Computed values

compound	system	theory	remark	result
calcite-type MgCO3 (10−14)/Pd (111) interface	-	r2SCAN+rVV10	-	spacing 2.30 Å
rock-salt NbN (100)/cubic GaAs (110) junction	-	r2SCAN+rVV10	-	shortest distance across 2.65 Å; interface dipole -1.83 eV
SiGe (001)–PdH interface	-	r2SCAN with HSE06 band edges	this method failed its lab check	electron barrier 0.73 eV; hole barrier 0.30 eV
1L-arsenene/TiN (100) interface	-	r2SCAN+rVV10 with HSE06 band edges	this method failed a lab check: a barrier's change between two contacts, against spectra	electron barrier 0.196 eV; hole barrier 1.909 eV
InGaAs2 (001)–NiAs interface	-	r2SCAN with HSE06 band edges	this method failed a lab check: a barrier's change between two contacts on one III–V crystal; this method failed a lab check: a barrier's change between two nitrides or other such compounds on Si or Ge	electron barrier 0.11 eV; hole barrier 0.41 eV
As in place of Si at the interface of NiSi2(111) on Si(111), type A	0.49×10¹⁴ per cm²	DFT (r2SCAN)	an idealized interface; this method failed its lab check	segregation energy (from the interior of Si) -0.47 eV; segregation energy (from the interior of NiSi2) -0.99 eV
C (0001) (graphite type)/Pt3Sn (111) interface	-	r2SCAN+rVV10	-	spacing 3.56 Å
In(101) on V2C(111) (ζ-Fe2N structure)	-	r2SCAN+rVV10	-	work of separation 2.38 J/m²; work of adhesion (at most twice the metal's surface energy) 1.03 J/m²; contact angle 0 degrees; spacing 1.69 Å
AlN (0001)–ZrGe2 interface	-	r2SCAN with HSE06 band edges	this method failed its lab check	electron barrier 2.71 eV; hole barrier 2.90 eV
ZrO2 with a crystalline Hf3Ta overlayer	-	DFT (r2SCAN)	a learned potential made the glass; this method failed its lab check	effective work function 3.495 eV
polar orthorhombic ZrO2 (100)/tetragonal Rb2CaH4 (001) junction	-	r2SCAN+rVV10	-	work of separation 0.53 J/m²; shortest distance across 1.97 Å; interface dipole 2.55 eV
bixbyite Ho2O3 (110)/bixbyite Dy2O3 (110) junction	-	r2SCAN+rVV10	-	work of separation 3.17 J/m²; shortest distance across 2.23 Å; interface dipole 0.22 eV
TiN(001)/InP(001) interface with Al substituted for In	0.72×10¹⁴ atoms/cm²	DFT (r2SCAN)	an idealized interface; this method failed its lab check on Si and Ge	segregation energy (from the interior of InP) -0.21 eV
InAlAs2 (001)–LaPd5 interface	-	DFT (r2SCAN)	-	interface energy -0.10 J/m²
monoclinic Lu2WO6 (001)/cubic ZrO2 (110) junction	-	r2SCAN+rVV10	-	work of separation 3.16 J/m²; shortest distance across 1.87 Å; interface dipole 1.21 eV
HfO2 (001) (baddeleyite type)/TiN (001) interface	-	r2SCAN+rVV10	this method failed a lab check: a work of adhesion's change between two substrates	work of separation 1.07 J/m²; work of adhesion (at most twice the metal's surface energy) 1.07 J/m²; contact angle 113 degrees
monoclinic AlGa3N4 (010) [wurtzite (11-20)] covered by cubic LaAlO3 (100)	-	r2SCAN+rVV10 with HSE06 band edges	-	valence offset (film less substrate) -1.59 eV; conduction offset (film less substrate) -0.46 eV
monoclinic CuAl (001)/B1 ErAs (100) junction	-	r2SCAN+rVV10	-	work of separation 1.70 J/m²; shortest distance across 2.51 Å; contact potential 0.41 eV
AlSb (001)–ScPd interface	-	r2SCAN with HSE06 band edges	this method failed its lab check	electron barrier 0.72 eV; hole barrier 0.85 eV
tetragonal FePd (100)/trigonal Te (10-10)	-	r2SCAN+rVV10 with HSE06 band edges	this method failed a lab check: a barrier's change between two metals on one substrate	electron barrier 0.33 eV; hole barrier 0.08 eV
Si (001)–PdCoO2 interface	-	DFT (r2SCAN)	-	interface energy -4.73 J/m²
hexagonal Ho (10-10)/tetragonal Pb2ZrTiO6 (110) [perovskite (100)] junction	-	r2SCAN+rVV10	this method failed a lab check: work of separation	work of separation 3.13 J/m²
CuAu(101) on YPO4(100) (zircon structure)	-	r2SCAN+rVV10	this method failed a lab check: a work of adhesion's change between two substrates	work of separation 0.69 J/m²; work of adhesion (at most twice the metal's surface energy) 0.69 J/m²; contact angle 120 degrees
GaN (0001)–BeCu interface	-	DFT (r2SCAN)	-	interface energy 0.23 J/m²